Computed values

A Ga atom (bonded to 5 O; 3.12 Å from the defect) at interstitial H (charge -1; as a hydroxyl; nearest metals In at 2.6 Å, In at 2.7 Å, Ga at 2.8 Å, In at 2.8 Å and In at 3.0 Å) in a-InGaZnO4 (cooling rate 270 K/ps) was studied in HSE06 on r2SCAN geometries (remark: such values missed their lab check; a learned potential made the glass; metals trap two of the electrons, and in HSE06 such forms are almost never as stable as charge +1; includes a lasting rearrangement of the glass), where its NQCC C_Q for Ga-71 equals -17.9 MHz.
Within LAK on r2SCAN geometries, a Ga atom (bonded to 5 O; to 4 O without the defect; 3.61 Å from the defect) at interstitial H (charge -1; as a hydroxyl; nearest metals Ga at 2.4 Å, Ga at 2.4 Å, Ga at 2.8 Å, Ga at 3.0 Å and Ga at 3.3 Å) in amorphous Ga2O3 (remark: such values missed their lab check; a learned potential made the glass; metals trap two of the electrons, and in HSE06 such forms are almost never as stable as charge +1; includes a lasting rearrangement of the glass) is found to have a NQCC C_Q for Ga-71 of 12.6 MHz.